We ran DD-PBE0 on chlorine substituting for oxygen in amorphous Ga2O3 (O site, d(Ga–O) = 1.90, 1.90, 1.98 Å in the defect-free cell, EF = E_CBM, chemical potentials from ½Cl2 and ½O2) (remark: a learned potential made the glass; not checked against measurements; one site in one model) and found that its formation energy in charge state +1 is 3.81 eV and its formation energy in charge state -1 is 3.24 eV.

We ran r2SCAN+rVV10//rev-vdW-DF2 on *CH3N(CH2)CH3 → *CH3N(CH2)CH2 + *H on the Al/Rh-terminated RhAl(110) facet (remark: not checked against measurements) and found that its reaction energy at infinite separation of the adsorbed species is -0.10 eV.

We ran HSE06 on r2SCAN+rVV10 geometries on polar orthorhombic Hf0.5Zr0.5O2 (space group 29) with cation-site Ba at 6.25% and compensating O vacancies on 3.12% of the O sublattice (stress-free, one Hf15Zr15Ba2O62 SQS, homogeneous ferroelectric reversal, oxygen shifting across the cation planes via the Pbcm phase) and found that its theoretical band gap Eg (at the transition state) is 5.12 eV.

We ran binary-encounter-Bethe (BEB) theory on Hartree-Fock orbitals with an ωB97M-V threshold on gaseous Ge(NH2) (name: amidogermanium) (remark: not checked against measurements) and found that its ionization rate constant Kiz for Maxwellian electrons at Te = 2 eV is 1e-15 m³/s, its ionization rate constant Kiz for Maxwellian electrons at Te = 3 eV is 4.6e-15 m³/s, its ionization rate constant Kiz for Maxwellian electrons at Te = 5 eV is 1.8e-14 m³/s and its ionization rate constant Kiz for Maxwellian electrons at Te = 10 eV is 6.6e-14 m³/s.

When one added water molecule (whole or as two hydroxyls) in amorphous In-Ga oxide (In:Ga = 1:1) (at a site beside a void where it rests at charge 0 as two hydroxyls, with O bonded to In at 2.16 Å, In at 2.31 Å, In at 2.50 Å, and O bonded to Ga at 1.95 Å, In at 2.35 Å, In at 2.38 Å, Fermi level at the conduction band minimum, against water vapour) is calculated with HSE06 hybrid DFT (remark: a learned potential made the glass; not checked against measurements, and a related check on crystals missed; without dispersion; one site in one model), the formation energy in charge state 0 is -0.68 eV.

When 4H-structured CdHfO3 (P1 space group, no applied stress) is calculated with r2SCAN+rVV10 (remark: not checked against measurements; the 4H hexagonal cell's phonons weren't tested), the shortest lattice parameter is 5.607 angstrom, the second-longest lattice constant is 5.613 angstrom, the longest lattice parameter is 10.101 angstrom, the V/Z is 69.12 Å3 and the maximum atomic displacement from ideal positions is 3.41 angstrom.

We ran HISS on O_i defect in amorphous In-Ga oxide, cation ratio In:Ga = 1:2 (site with a peroxide configuration at q = 0, O–Ga = 1.95 Å and O–In = 2.18 Å on one O, O–In = 2.14 and 2.15 Å on the other, EF at the CBM, referenced to ½O2) (remark: a learned potential made the glass; not checked against measurements, and a related check on crystals missed; a single hole may be bound too weakly; one site in one model; includes a lasting rearrangement of the glass) and found that its formation energy in charge state -1 is -0.29 eV.

When an adlayer of SiH3 on Si-terminated HfSi(210) (axes b < c < a) (1.07 nm² cell) is calculated with r2SCAN+rVV10//rev-vdW-DF2 (remark: not checked against measurements), the mean energy of formation per adsorbate from SiH4(g) and H2(g) at 6.5 per nm² is -0.71 eV and the mean energy of formation per adsorbate from SiH4(g) and H2(g) at 8.4 per nm² is -0.38 eV.

We ran rev-vdW-DF2 on the reaction CH2N* → HCN* + H* on Si-terminated Mo3Si(110) (remark: this method missed its lab check) and found that its barrier height from the adsorbed reactant to the transition state is 1.15 eV.

We ran optB88-vdW//rev-vdW-DF2 on the reaction C6H6* → CHCHCHCHCHCH* on Co(0001) (remark: the same calculation in rev-vdW-DF2 missed its lab check) and found that its barrier height from the adsorbed reactant to the transition state is 0.99 eV and its saddle-point energy with respect to the gaseous reactant is -0.43 eV.

We ran DFT (PBEsol) on nitrogen atoms inserted at random interstitial positions in orthorhombic NiSi (Pnma) (6.2 defects per 100 lattice sites) (remark: a cell changed shape, which a film might not allow) and found that its typical dNN(N–N) is 3.88 angstrom, its typical separation of N from its nearest Ni neighbour is 1.92 angstrom, its typical separation of N from its nearest Si neighbour is 1.73 angstrom, its typical dNN(Ni–Ni) is 2.58 angstrom, its typical separation of Ni from its nearest Si neighbour is 2.27 angstrom and its typical dNN(Si–Si) is 2.66 angstrom.

We ran r2SCAN+rVV10 on SiH2Cl2 adsorbed on Si(100)-(2×1), with one OH and one H on each dimer, and every OH on the same side of the row (coverage 0.85 per nm², intact) and found that its shortest O-H···Cl hydrogen bond length, from surface H to acceptor Cl is 2.33 angstrom, its largest Si-Cl bond length change, adsorbed minus free molecule is 0.025 angstrom and its largest Si-H bond length change, adsorbed minus free molecule is -0.006 angstrom.

When the reaction Si-O + HBr → Si-Br + H-O of one molecule with one Si-O bond in Si32P4O74 model of phosphosilicate glass with one phosphorus atom per eight silicon atoms (one bond chosen for product stability, 1.63 Å long, coordination 4 O at the attacked Si and 2 Si at the leaving O, angle at that O 137°) is calculated with PBE0-D3(BJ) on r2SCAN+rVV10 geometries (remark: not checked against measurements; the glass is a bond-switching model), the energy of the molecular precursor state relative to the gas-phase molecule plus the empty glass is -0.47 eV.

When a C atom (bonded to 3 H and O) of intact adsorbed MeOH on bare RuAl(110) (coverage 1.00 per nm²) is calculated with PBEsol ΔSCF on r2SCAN+rVV10 geometries (remark: its lab check passed, but had no case like this), the C 1s binding energy (referenced to the Fermi level, calibrated to one measured line) is 286.44 eV.

When polar orthorhombic (Pca21) HfO2 with Y on 6.25% of the cation sites, Ce on 3.12% of the cation sites and compensating vacancies on 1.56% of the O sites (stress-free, one quasi-random Hf29Y2CeO63 cell, uniform polarization reversal through the tetragonal structure) is calculated with r2SCAN+rVV10, the average anion displacement during polarization switching, measured against the cations is 0.521 angstrom and the path-averaged Z* per anion is -1.95 e.

We ran r2SCAN+rVV10 with PBEsol's Born charges and ε∞ on BaZrO3 (perovskite) (single-domain I4/mcm film, (001) orientation, biaxial strain of -2%, a ≤ b in pseudocubic notation, fixed cell at 0 K) (remark: not checked against measurements) and found that its isotropic average of the static dielectric tensor is 40.3, its static relative permittivity along the film normal is 56.0, its a-axis static dielectric constant is 32.5, its total (electronic + ionic) dielectric constant along b is 32.5 and its static k value in the c direction is 56.0.